Calculated properties

formula & symmetry & functional & remark & formation energy from the elements [eV per atom] \\
\hline
SrAgAl₂Si & #44 & LDA & doubtful: it includes the strain energy of another functional's geometry & -0.4 \\
FeMn₃Co₂Pt₄ & #38 & BEEF-vdW & not the ground state; doubtful: it includes the strain energy of another functional's geometry & -0.1 \\
SrCa3Zr4N8 & C2/m & HSE06 & - & -1.3 \\
Ti₃FeRh₂ & #123 & LDA & doubtful: it includes the strain energy of another functional's geometry & -0.7 \\
InGa2TeSe2 & Cm & rVV10 & - & -0.4 \\
Li₄BaAs₂ & #166 & LAK & doubtful: it includes the strain energy of another functional's geometry & -0.9 \\
Ba₂Mg₅Ag₅ & #47 & PBEsol & - & -0.2 \\
ScInTe₂ & #166 & PBEsol & - & -0.8 \\
Gd3YSc4O12 & Pm & SCAN+rVV10 & doubtful: it includes the strain energy of another functional's geometry & -3.9 \\
ordered Hf₀.₂Ti₀.₈C & #139 & OFR2 & doubtful: it includes the strain energy of another functional's geometry & -1.0 \\
Ta₂Nb₂Ru & #139 & LDA & doubtful: it includes the strain energy of another functional's geometry & -0.2 \\
In6Te2SeS12 & I4/m & PBEsol & - & -0.4 \\
CuAg₃Zn₂Si₂S₈ & #5 & PBEsol & - & -0.5 \\
Pt₂Ni₅ & #12 & PBEsol & - & -0.1 \\
Ti4AlCN2 & P63/mmc & HSE06 & - & -1.4 \\
In₄Ga₄N₇As & #6 & r2SCAN & - & -0.2 \\
Rb₃OI & #194 & MS-PBEl & doubtful: it includes the strain energy of another functional's geometry & -1.2 \\
Ti₄NiAl₇ & #71 & r2SCAN & - & -0.5 \\
Ba₂MgBi₂ & #36 & MS-PBEl & doubtful: it includes the strain energy of another functional's geometry & -0.9 \\
CsK₂NaAu₂As₂ & #6 & LDA & doubtful: it includes the strain energy of another functional's geometry & -0.5 \\
SnHgS₂ & #2 & LDA & doubtful: it includes the strain energy of another functional's geometry & -0.3 \\
HfZrAuAg & P4mm & LDA & doubtful: it includes the strain energy of another functional's geometry & -0.4 \\
CaCuO₂ & #65 & SCAN+rVV10 & doubtful: it includes the strain energy of another functional's geometry & -2.0 \\
WTiO4 & P21 & PBEsol & - & -2.4 \\